Computed values

According to r²SCAN, orthorhombic zinc tantalate has a static permittivity of 40.4. Experiment gives it a static permittivity of 37.6 (ceramic, microwave frequency).
According to r2SCAN+U and HSE06, CaLaFeSnO6 [Pc] has a static permittivity of 22.9.
According to r²SCAN, Sr2VO4Cl [Pbcm] has a static permittivity of 8.5.
According to r2SCAN and r2SCAN+rVV10, sulfuric anhydride [P21/c] has a static permittivity of 5.2. Experiment gives SO3 (phase not stated) a static permittivity of 3.64 (292 K, at 357 MHz).